First-principles data

* amorphous In-Zn oxide (In:Zn = 1:3), Zn atom (bonded to 4 O at 1.87 to 2.10 Å), defect-free, quenched sample 6: LAK on r2SCAN geometries (remark: such values missed their lab check; a learned potential made the glass) ⁶⁷Zn NMR quadrupolar coupling parameter C_Q 30.8 MHz
* amorphous In-Ga-Zn oxide (In:Ga:Zn = 3:2:1), Zn atom (bonded to 5 O; 3.75 Å from the defect) at an O vacancy (charge 0; the missing O was bonded to 1 In, 1 Ga and 2 Zn; nearest metals Ga at 1.7 Å, Zn at 2.0 Å, In at 2.4 Å, Zn at 2.5 Å and Ga at 3.2 Å): HSE06 on r2SCAN geometries (remark: such values missed their lab check; a learned potential made the glass) ⁶⁷Zn NMR quadrupolar coupling parameter C_Q -8.0 MHz
* Ga-Zn-O in the amorphous phase (Ga:Zn at. ratio 2:1), Zn atom (bonded to 4 O; 3.25 Å from the defect) at an O vacancy (charge 0; the missing O was bonded to 3 Ga; nearest metals Ga at 1.4 Å, Ga at 1.9 Å, Ga at 2.7 Å, Zn at 3.2 Å and Ga at 3.5 Å): LAK on r2SCAN geometries (remark: such values missed their lab check; a learned potential made the glass) ⁶⁷Zn NMR quadrupolar coupling parameter C_Q 13.1 MHz
* InGaZnO₄ (amorphous, quench rate = 270 K/ps), Zn atom (bonded to 3 O and 1 H; to 4 O without the defect; 1.73 Å from the defect) at an O vacancy holding one H (charge -1; as H on metal; the missing O was bonded to 1 In, 1 Ga and 2 Zn; nearest metals Ga at 1.7 Å, Zn at 1.9 Å, In at 2.1 Å, Zn at 2.2 Å and Zn at 3.4 Å): HSE06 on r2SCAN geometries (remark: such values missed their lab check; a learned potential made the glass; metals trap two of the electrons, and in HSE06 such forms are almost never as stable as charge +1) ⁶⁷Zn NMR quadrupolar coupling parameter C_Q 32.0 MHz
* In-Zn-O in the amorphous phase (In:Zn at. ratio 1:2), Zn atom (bonded to 4 O; 3.20 Å from the defect) at interstitial H (charge -1; as H on metal; nearest metals Zn at 1.7 Å, Zn at 1.8 Å, In at 2.9 Å, Zn at 3.0 Å and Zn at 3.2 Å): r2SCAN meta-GGA (remark: such values missed their lab check; a learned potential made the glass; usually not the lowest form at this charge) ⁶⁷Zn NMR quadrupolar coupling parameter C_Q 44.4 MHz, EFG tensor asymmetry 0.39
* a-InGaZnO (In:Ga:Zn = 2:1:3), Zn atom (bonded to 4 O; 3.95 Å from the defect) at interstitial H (charge -1; as a hydroxyl; nearest metals Zn at 2.4 Å, Zn at 2.5 Å, Ga at 2.5 Å, In at 2.8 Å and Ga at 3.0 Å): HSE06 on r2SCAN geometries (remark: such values missed their lab check; a learned potential made the glass; metals trap two of the electrons, and in HSE06 such forms are almost never as stable as charge +1; includes a lasting rearrangement of the glass) ⁶⁷Zn NMR quadrupolar coupling parameter C_Q 19.0 MHz
* amorphous In-Zn oxide (In:Zn = 1:5), Zn atom (bonded to 4 O; 3.50 Å from the defect) at interstitial H (charge +1; as a hydroxyl; nearest metals Zn at 2.4 Å, Zn at 2.4 Å, Zn at 2.5 Å, Zn at 2.6 Å and Zn at 2.7 Å): LAK on r2SCAN geometries (remark: such values missed their lab check; a learned potential made the glass; includes a lasting rearrangement of the glass) ⁶⁷Zn NMR quadrupolar coupling parameter C_Q -7.3 MHz
* Ga-Zn-O in the amorphous phase (Ga:Zn at. ratio 1:1), Zn atom (bonded to 5 O at 1.94 to 2.38 Å), defect-free, quenched sample 8: LAK on r2SCAN geometries (remark: such values missed their lab check; a learned potential made the glass) ⁶⁷Zn NMR quadrupolar coupling parameter C_Q 12.3 MHz
* a-InGaZnO (In:Ga:Zn = 1:4:1), Zn atom (neighbours O at 1.91, 1.97, 2.02 and 2.13 Å; nearest metal In at 3.09 Å; 1.99 Å from the defect) at an O vacancy (charge +2; the missing O was bonded to 2 Ga and 1 Zn; nearest metals Zn at 2.0 Å, Ga at 2.4 Å, Ga at 3.0 Å, Zn at 3.5 Å and In at 3.6 Å): r2SCAN meta-GGA (remark: such values missed their lab check; a learned potential made the glass) ⁶⁷Zn NMR quadrupolar coupling parameter C_Q 50.5 MHz, EFG tensor asymmetry 0.29
* Ga-Zn-O in the amorphous phase (Ga:Zn at. ratio 1:5), Zn atom (bonded to 4 O; 2.84 Å from the defect) at an O vacancy holding one H (charge +1; as H on metal; the missing O was bonded to 1 Ga and 2 Zn; nearest metals Zn at 1.7 Å, Zn at 1.9 Å, Ga at 2.4 Å, Zn at 2.8 Å and Zn at 2.8 Å): r2SCAN meta-GGA (remark: such values missed their lab check; a learned potential made the glass) ⁶⁷Zn NMR quadrupolar coupling parameter C_Q 20.5 MHz, EFG tensor asymmetry 0.26
* a-InGaZnO (In:Ga:Zn = 5:1:6), Zn atom (bonded to 4 O; 3.48 Å from the defect) at interstitial H (charge -1; as H on metal; nearest metals In at 1.8 Å, Ga at 2.2 Å, Zn at 2.6 Å, Zn at 2.7 Å and Ga at 2.9 Å): r2SCAN meta-GGA (remark: such values missed their lab check; a learned potential made the glass; usually not the lowest form at this charge; the sign means little, as η is near 1) ⁶⁷Zn NMR quadrupolar coupling parameter C_Q 26.8 MHz, EFG tensor asymmetry 0.94
* Ga-Zn-O in the amorphous phase (Ga:Zn at. ratio 1:2), Zn atom (bonded to 4 O; 3.63 Å from the defect) at an O vacancy (charge +2; the missing O was bonded to 1 Ga and 2 Zn; nearest metals Zn at 2.3 Å, Zn at 2.6 Å, Ga at 2.9 Å, Zn at 3.1 Å and Zn at 3.1 Å): HSE06 on r2SCAN geometries (remark: such values missed their lab check; a learned potential made the glass; the sign means little, as η is near 1) ⁶⁷Zn NMR quadrupolar coupling parameter C_Q -28.5 MHz
* a-InGaZnO (In:Ga:Zn = 1:3:6), Zn atom (bonded to 4 O; 2.70 Å from the defect) at interstitial H (charge -1; as a hydroxyl; nearest metals Zn at 2.3 Å, Zn at 2.3 Å, Zn at 2.6 Å, Zn at 2.7 Å and In at 2.8 Å): LAK on r2SCAN geometries (remark: such values missed their lab check; a learned potential made the glass; metals trap two of the electrons, and in HSE06 such forms are almost never as stable as charge +1) ⁶⁷Zn NMR quadrupolar coupling parameter C_Q -19.0 MHz
* In-Zn-O in the amorphous phase (In:Zn at. ratio 2:1), Zn atom (bonded to 4 O; 3.29 Å from the defect) at an O vacancy holding one H (charge -1; as H on metal; the missing O was bonded to 3 In; nearest metals In at 1.8 Å, In at 2.1 Å, In at 2.7 Å, In at 3.5 Å and In at 3.6 Å): r2SCAN meta-GGA (remark: such values missed their lab check; a learned potential made the glass; it may ionize in a larger cell; metals trap two of the electrons, and in HSE06 such forms are almost never as stable as charge +1) ⁶⁷Zn NMR quadrupolar coupling parameter C_Q 21.5 MHz, EFG tensor asymmetry 0.17
* a-InGaZnO (In:Ga:Zn = 1:2:1), Zn atom (bonded to 4 O at 1.95 to 2.06 Å), defect-free, quenched sample 8: r2SCAN with semicore states (remark: such values missed their lab check; a learned potential made the glass; the sign means little, as η is near 1) ⁶⁷Zn NMR quadrupolar coupling parameter C_Q -22.8 MHz
* amorphous In-Ga-Zn oxide (In:Ga:Zn = 1:1:2), Zn atom (with a share of the trapped electrons; neighbours O at 1.94, 2.05 and 2.23 Å; nearest metal In at 2.68 Å; 1.95 Å from the defect) at an O vacancy with one H 4.8 Å away (charge -1; as H on metal; the missing O was bonded to 1 In and 2 Zn; the metals nearest to the vacant site are In at 1.4 Å, Zn at 2.0 Å, Zn at 2.5 Å, Zn at 3.1 Å and Zn at 3.3 Å): r2SCAN meta-GGA (remark: such values missed their lab check; a learned potential made the glass; metals trap two of the electrons, and in HSE06 such forms are almost never as stable as charge +1) ⁶⁷Zn NMR quadrupolar coupling parameter C_Q 27.0 MHz, EFG tensor asymmetry 0.71